Simulation summary

(-111) surface of monoclinic HfO2, originally clean, then F-substituted (O replaced by 2 F, 3.1 per nm²), recoil ejection of HfF from the surface, kick along the outward normal to the group HfF as a whole with ligands that it shared with its neighbours, which has 4 Hf-O, 2 Hf-F and 1 F-Hf bonds to the surface and whose Hf lies 1.78 Å below the highest atom, 1.31 nm² cell at 0 K by HSE06 on r²SCAN geometries (remark: not checked against measurements) => unrelaxed removal energy of neutral HfF (all atoms fixed) 21.79 eV
H-passivated Si(111) (initially one H per top-layer Si) with HF added at a coverage of 5.2 nm⁻², recoil ejection of F from the surface, kick along the outward normal to the F atom, which has 1 F-Si bond to the surface and is outermost, 1.15 nm² cell at 0 K by r2SCAN meta-GGA (remark: this method missed its lab check on differences between elements' cohesive energies) => unrelaxed removal energy of neutral F (all atoms fixed) 6.77 eV